r2SCAN meta-GGA predicts that monoclinic ZnMgSrBaSi2 (Pm) (2/2 SL) has a DOS within ~0.4 eV of E_F of 0.141 states/eV per atom.

OFR2 gives trigonal Al3CuTiSc (P3m1) (1/1 SL) a DOS within ~0.4 eV of E_F of 0.528 states/eV per atom.

LDA+SOC predicts that PtGaSi (P4/nmm) has a DOS within ~0.4 eV of E_F of 0.321 states/eV per atom.

r2SCAN meta-GGA gives hexagonal TiTa (P-6m2) (3/3 SL) a DOS within ~0.4 eV of E_F of 1.297 states/eV per atom.

DFT (PBEsol) predicts that monoclinic PtNiNb2 (P2/m) (2/2 SL) has a DOS within ~0.4 eV of E_F of 0.910 states/eV per atom.

HSE06 hybrid DFT gives Mo2AsP (Pmm2) (1 + 1 superlattice) a DOS within ~0.4 eV of E_F of 0.332 states/eV per atom.

DFT-LDA predicts that LaAg2AlIn (I4mm) (1 + 1 superlattice) has a DOS within ~0.4 eV of E_F of 0.634 states/eV per atom.

optB88-vdW gives orthorhombic CdMg3Ca2Ba2 (Cmm2) (2/2 SL) a DOS within ~0.4 eV of E_F of 0.902 states/eV per atom.

DFT (PBEsol) gives monoclinic NbHfSi2C4 (Pm) (2/2 SL) a DOS within ~0.4 eV of E_F of 0.289 states/eV per atom.

WC predicts that MnWP2 (P63/mmc) has a DOS within ~0.4 eV of E_F of 0.524 states/eV per atom, a degree of spin polarisation around E_F of -6.97 % and a largest atomic spin magnetic moment of 1.567 μB.

AM05 gives Zr2Mn2GaGeC2 (P-6m2) (1 + 1 superlattice) a DOS within ~0.4 eV of E_F of 0.562 states/eV per atom, a degree of spin polarisation around E_F of -10.13 % and a largest atomic spin magnetic moment of 1.241 μB.

DFT-LDA predicts that rock-salt InSe (Fm-3m) has a DOS within ~0.4 eV of E_F of 0.440 states/eV per atom.

HSE06 hybrid DFT predicts that AgPSe (Pnma) (remark: doubtful: the average over energy may be far from the value at the Fermi level itself, and can even change the other way) has a DOS within ~0.4 eV of E_F of 0.061 states/eV per atom.

HSE06 hybrid DFT gives orthorhombic Ni2Rh4WTa (Amm2) (3/3 SL) a DOS within ~0.4 eV of E_F of 0.443 states/eV per atom.

r2SCAN meta-GGA predicts that FeCoC (P2/m) (1 + 1 superlattice) has a DOS within ~0.4 eV of E_F of 0.770 states/eV per atom, a degree of spin polarisation around E_F of -41.61 % and a largest atomic spin magnetic moment of 2.032 μB.

vdW-DF-cx predicts that Sc2NAs (R-3m) has a DOS within ~0.4 eV of E_F of 0.283 states/eV per atom.